Simulation summary

Compound & Space group & System & Theory & Zinc-67 nuclear quadrupole coupling constant (NQCC) [MHz] & Atomic spin population (Voronoi partitioning) [electrons] \\
\hline
zinc oxide & - & Si substitutional on Zn neighboring a Zn monovacancy (Si_Zn–V_Zn), charge +1, spin 1/2, about C1 symmetry, nucleus: Zn with 4 O at 1.94 to 2.00 Å, 2.0 Å from the atom with the most spin, the lower in isotropic coupling's size of 2 such & PBEsol on HSE06 geometries & 13.0 & 0.013 \\
IGZO & P2/m & Zn-on-Ga antisite defect neighboring a H interstitial (Zn_Ga–H_i), Ga and Zn ordered in rows, charge +1, spin 1/2, about C1 symmetry, nucleus: Zn with 4 O at 1.93 to 1.99 Å, 2.48 Å from the atom with the most spin & r²SCAN on HSE06 geometries & -6.76 & 0.030 \\